DFT-r2SCAN run on interface between Tb and ZnS (110) finished: areal energy density of the interface = -5.02 J/m²
DFT-r2SCAN run on interface between Lu3Si5 and InP (110) finished: areal energy density of the interface = -0.09 J/m²
DFT-r2SCAN run on Cu on GaN(0001) finished: areal energy density of the interface = 1.74 J/m²
DFT-r2SCAN run on interface between Ta2C and InAlAs2 (001) finished: areal energy density of the interface = 1.39 J/m²